OH-covered Pt(111), supercell area of 1.29 nm² by optB88-vdW//rev-vdW-DF2 (remark: at best metastable in rev-vdW-DF2; lies above a mixture of thinner and denser layers in rev-vdW-DF2) => mean formation energy per adsorbate (4.7 per nm², against H2O(g) and H2(g)) 0.46 eV
fluorinated anatase TiO2(101), with 10.3 F per nm², top Ti atom (originally bonded to 4 O and 2 F) carrying 3 acac (the surface has 3 F fewer), 1.16 nm² cell by r2SCAN+rVV10 (remark: a state may be metastable; crowded by its periodic images) => Bader charge of the Ti atom 2.40 e, total Bader charge of the ligands -1.50 e, outward displacement of the Ti atom 1.69 Å, length of the Ti atom's shortest bond to the surface 1.92 Å, number of the Ti atom's remaining bonds to the surface 2
In-Ga-Zn oxide (amorphous, 1:1:2 metal atomic ratio), Ga atom (bonded to 4 O; 2.21 Å from the defect) at interstitial H (charge -1; as H on metal; nearest metals Zn at 1.7 Å, Zn at 1.8 Å, Ga at 2.2 Å, Zn at 2.9 Å and Zn at 3.1 Å) by r2SCAN (remark: such values missed their lab check; a learned potential made the glass; usually not the lowest form at this charge; includes a lasting rearrangement of the glass; the sign means little, as η is near 1) => quadrupole coupling C_Q of ⁷¹Ga -22.0 MHz, field-gradient asymmetry η 0.90
F-43m GaAs host with zinc incorporated at 1.56% of the gallium lattice positions (3.4×10²⁰ cm⁻³), neutral dopants in a periodic supercell, undoped r2SCAN lattice parameters, without SOC by TASK on r2SCAN geometries (remark: not checked against measurements) => energy of the conduction valley at L relative to the band edge (undoped host) 0.338 eV, change on doping in the energy of the conduction valley at L relative to the band edge -0.002 eV
amorphous InGaZnO4, O atom (neighbours Ga at 1.84 Å (which has 4 O), Zn at 1.95 Å (4 O), In at 2.09 Å (5 O); 2.58 Å from the defect) at an O vacancy holding one H (charge +1; as H on metal; the missing O was bonded to 1 In, 1 Ga and 1 Zn; nearest metals Zn at 2.0 Å, Ga at 2.0 Å, In at 2.5 Å, Ga at 2.7 Å and Ga at 3.1 Å) by LAK ΔSCF on r2SCAN geometries (remark: not checked against measurements; a learned potential made the glass; without the cell's charged background, about 0.2 eV higher per unit of positive charge) => core-level O 1s binding-energy shift (relative to its element's mean in the defect-free film) 0.48 eV
pristine Ir(111), reaction SiMe3(NMe2) → SiMe3* + NMe2* (SiMe3(NMe2) = (dimethylamino)trimethylsilane), surface cell area 1.02 nm² by rev-vdW-DF2//r2SCAN+rVV10 (remark: r2SCAN+rVV10 missed its lab check on barriers; a structure isn't fully relaxed) => activation barrier (from the adsorbed state) 1.05 eV, transition-state energy (relative to the separated reactants) -0.03 eV
a-SiO2 (4.1 OH/nm²), reaction O-H* + Ru(cymene)(chd) → O-Ru(cymene)(chd·H)* (Ru(cymene)(chd) = (1,3-cyclohexadiene)(p-cymene)ruthenium) at a full inhibitor layer of (dimethylamino)trimethylsilane (bound by SiMe3(NMe2) + H* → SiC3H9* + C2H7N; 2.8 per nm²), surface cell area 1.45 nm² by r2SCAN+rVV10 (remark: a spectator ligand has slipped on or left its metal; one patch of a glass that a learned potential made; the slab has a lower form) => reacting H-C distance at the transition state 1.70 Å, reacting Ru-O distance at the transition state 2.32 Å, reacting O-H distance at the transition state 1.42 Å, reacting Ru-C distance at the transition state 2.18 Å
wurtzite ZnO [P63mc], Sn on Zn's site next to a vacancy of Zn, charge +1, spin 1/2, about C1 symmetry, nucleus: O with 3 Zn at 2.00 to 2.01 Å, with the most spin by PBEsol on HSE06 geometries => isotropic ¹⁷O hyperfine coupling a -17.0 MHz, axial ¹⁷O hyperfine coupling b (A∥ = a + 2b) -58.5 MHz, quadrupole coupling eQVzz/h of ¹⁷O -3.21 MHz, net spin on the atom (in its Voronoi cell) 0.410 electrons